DFT results

According to r2SCAN, gamma-lithium iodate has a non-polar reference's energy above the crystal of 425 meV/atom.
At the r2SCAN+rVV10 level, Hg2MgTe3 [Cmc21] shows a non-polar reference's energy above the crystal of 143 meV/atom.
According to r2SCAN+rVV10, GeS [P63mc] has a non-polar reference's energy above the crystal of 143 meV/atom.
According to r2SCAN, enargite-type copper thiophosphate has a non-polar reference's energy above the crystal of 281 meV/atom.
At the r2SCAN level, KBrO3 [R3m] shows a non-polar reference's energy above the crystal of 536 meV/atom.
According to r2SCAN, InSbO3 [R3m] has a non-polar reference's energy above the crystal of 751 meV/atom.
At the r2SCAN+rVV10 level, C6H4ClN3O4 [P21] shows a non-polar reference's energy above the crystal of 261 meV/atom.
According to r2SCAN+rVV10, Ag2SnTe3 [Cmc21] has a non-polar reference's energy above the crystal of 94.6 meV/atom.